Calculated properties

| Crystal | Space group | System | Method | Remark | Combined contribution of all iron atoms to the net spin magnetisation [electrons] | Combined contribution of all gallium atoms to the net spin magnetisation [electrons] | Combined contribution of all nitrogen atoms to the net spin magnetisation [electrons] |
|---|---|---|---|---|---|---|---|
| wurtzite GaN | P63mc | Fe on Ga's site next to interstitial N, charge +1, spin 5/2, about C1 symmetry | r2SCAN on HSE06 geometries | a state with opposed spins is lower; not HSE06's ground state | 3.49 | 0.15 | 1.35 |